First-principles data

Crystal  Space group  Case  Method  E_vac − E_CBM [eV]
Mn2SrSb2(20-21)  P-3m1  terminated by half a layer of Sr, with Mn beneath, from the bulk band edges  HSE06  2.66
SnK2Cl6(011)  P21/c  KCl-terminated, with 4 Cl beneath, from the bulk band edges  r2SCAN+rVV10  4.19
Ga2Cu2Se3S(110)  C2  S-terminated, with Ga beneath, from the bulk band edges  HSE06  4.31
claudetite II (As2O3)  -  (001) facet, AsO-terminated, with AsO and O beneath, from the bulk band edges  r2SCAN+rVV10  2.45